1. bare Ir(111), surface Ir atom (bonded to 9 Ir, and to Cl and Mo of the adsorbate; 0.1 Å above the adsorbate-free surface's top heavy atom) beside intact adsorbed MoOCl4, coverage 0.98 per nm²: RPBE ΔSCF on r2SCAN+rVV10 geometries (remark: its lab check passed, but had no case like this; partly dissociated, with a bond stretched by over 18%; at best metastable, as a reacted form is lower) Ir 4f7/2 core-level binding energy relative to EF (calibrated against one experimental peak) 60.59 eV, Ir 4f7/2 relative binding energy (substrate line set to zero) -0.22 eV